MoPd4Pt4 (space group I4/mmm, no. 139) was studied in r²SCAN, where its volume equals 15.0 Å³ per atom.
Rb2In3 (space group I4/mmm, no. 139) was studied in r²SCAN+rVV10, where its volume equals 37.1 Å³ per atom.